First-principles data

- PdPtCo2 (P4/mmm), -1% uniaxial strain along [001]: DFT (r2SCAN) density of states within about 0.2 eV of the Fermi level 0.803 states/eV per atom, spin polarisation near the Fermi level -65.18 %, largest spin moment on one atom 2.164 μB, orbital moment of the most magnetic element 0.104 μB, uniaxial stress, positive in tension -2.084 GPa
- body-centered cubic Ag, at 5 GPa: hybrid DFT (HSE06) density of states within about 0.2 eV of the Fermi level 0.242 states/eV per atom, mean Fermi velocity 16.06 10⁵ m/s
- CuCaAsF (P4/nmm), on the lattice of SrCuAsF: DFT (r2SCAN) density of states within about 0.2 eV of the Fermi level 0.411 states/eV per atom
- L12 Rh3V, +1.6% biaxial strain in the (001) plane: MS-PBEl (remark: doubtful: the average over energy may be far from the value at the Fermi level itself, and can even change the other way) density of states within about 0.2 eV of the Fermi level 0.527 states/eV per atom
- tetragonal MoB, +3% uniaxial strain along [001]: DFT (LDA) density of states within about 0.2 eV of the Fermi level 0.356 states/eV per atom
- ZrNb2WC4 (C2/m): HISS density of states within about 0.2 eV of the Fermi level 0.293 states/eV per atom
- Au2Mg2Ca (I4/mmm): PBEsol+D3(BJ) density of states within about 0.2 eV of the Fermi level 0.443 states/eV per atom
- AsAlNSb (P3m1), on the lattice of InAlNSb: BEEF-vdW density of states within about 0.2 eV of the Fermi level 0.325 states/eV per atom
- CuSnSb2 (I-42d), at 3 GPa: WC density of states within about 0.2 eV of the Fermi level 0.494 states/eV per atom
- NiSiP2 (P-4m2), -0.5% biaxial strain in the (001) plane: DFT (r2SCAN) density of states within about 0.2 eV of the Fermi level 0.375 states/eV per atom, mean Fermi velocity 5.180 10⁵ m/s, energy relative to the unstrained cell 0.327 meV/atom, mean in-plane stress, positive in tension -0.724 GPa
- Ni3Ca2As (R-3m): r2SCAN+rVV10 density of states within about 0.2 eV of the Fermi level 0.540 states/eV per atom
- TiTe5 (Cmmm): DFT (r2SCAN) (remark: doubtful) density of states within about 0.2 eV of the Fermi level 0.609 states/eV per atom
- ZrVCrN3 (P3m1), +1.5% biaxial strain in the (0001) plane: OFR2 (remark: doubtful) density of states within about 0.2 eV of the Fermi level 0.587 states/eV per atom, spin polarisation near the Fermi level -36.16 %, largest spin moment on one atom 2.439 μB
- Sn5CuCo4 (P4/mmm): DFT (LDA) density of states within about 0.2 eV of the Fermi level 0.856 states/eV per atom, spin polarisation near the Fermi level -40.00 %, largest spin moment on one atom 0.485 μB
- Al2CuNiCo (P3m1), at 12 GPa: r2SCAN+rVV10 density of states within about 0.2 eV of the Fermi level 0.504 states/eV per atom
- HfAuSiAs (P4/nmm): hybrid DFT (HSE06) density of states within about 0.2 eV of the Fermi level 0.141 states/eV per atom
- Zr6Ge2N (P-31m): DFT-PBEsol density of states within about 0.2 eV of the Fermi level 0.789 states/eV per atom
- Sc4ZrCd5 (P4/mmm), on the lattice of Sc4ZrZn5: DFT-PBEsol density of states within about 0.2 eV of the Fermi level 1.117 states/eV per atom
- GaCuTe2 (Pm): rev-vdW-DF2 density of states within about 0.2 eV of the Fermi level 0.073 states/eV per atom
- CdCu7 (Fm-3m): r2SCAN+SOC density of states within about 0.2 eV of the Fermi level 0.299 states/eV per atom
- Mn3Co5 (Pmm2), +3% biaxial strain in the (001) plane: DFT-PBEsol density of states within about 0.2 eV of the Fermi level 1.324 states/eV per atom, spin polarisation near the Fermi level 8.21 %, largest spin moment on one atom 1.240 μB, mean in-plane stress, positive in tension 14.96 GPa
- Mn2N (Pnnm), -1% biaxial strain in the (001) plane: MS2 density of states within about 0.2 eV of the Fermi level 0.559 states/eV per atom, spin polarisation near the Fermi level -19.76 %, largest spin moment on one atom 2.367 μB; vs measured: unstrained Mn2N (orthorhombic, Pbcn): ordered moment 1.6 μB (for Mn, 120 K)
- Zr4CoN5 (I4/m): DFT-PBEsol (remark: not the ground state) density of states within about 0.2 eV of the Fermi level 0.271 states/eV per atom, spin polarisation near the Fermi level -9.59 %, largest spin moment on one atom 2.071 μB
- Al2La (Fd-3m), on the lattice of GdAl2: DFT-PBEsol density of states within about 0.2 eV of the Fermi level 0.596 states/eV per atom
- AuCo4Ta (F-43m), spins alternating (001) planes: DFT (r2SCAN) density of states within about 0.2 eV of the Fermi level 0.665 states/eV per atom, largest spin moment on one atom 1.154 μB, energy relative to the ferromagnetic start 162.5 meV per Co atom
- Al3NiPt (P3m1): DFT (LDA) density of states within about 0.2 eV of the Fermi level 0.206 states/eV per atom
- AsSO (I4/mmm): DFT-PBEsol density of states within about 0.2 eV of the Fermi level 0.097 states/eV per atom
- D019 WCo3 (P63/mmc), -2.4% biaxial strain in the (0001) plane: hybrid DFT (HSE06) density of states within about 0.2 eV of the Fermi level 0.195 states/eV per atom, spin polarisation near the Fermi level -24.12 %, largest spin moment on one atom 1.135 μB
- MoPb2O4 (I4/mmm): DFT (r2SCAN) density of states within about 0.2 eV of the Fermi level 0.352 states/eV per atom
- LiPtBa4 (C2/m): DFT (r2SCAN) density of states within about 0.2 eV of the Fermi level 0.856 states/eV per atom
- TlCs4As3 (Pmm2): DFT-PBEsol density of states within about 0.2 eV of the Fermi level 0.422 states/eV per atom
- YC (Cmcm): HISS+SOC density of states within about 0.2 eV of the Fermi level 0.294 states/eV per atom, mean Fermi velocity 6.611 10⁵ m/s